Simulation summary

Compound; Symmetry; System; Method; ⁶⁷Zn quadrupolar coupling constant C_Q [MHz]; Site spin magnetisation (Voronoi-cell integration) [electrons]
InGaZnO4; P2/m; pair made of a native oxygen interstitial and magnesium at the zinc position (O_i–Mg_Zn), Ga and Zn ordered in rows, charge +1, spin 1/2, about Cs symmetry, nucleus: Zn with 4 O at 1.98 to 2.00 Å, 3.08 Å from the atom with the most spin, mean of 2 alike; DD-PBE0 on HSE06 geometries; 5.67; -0.001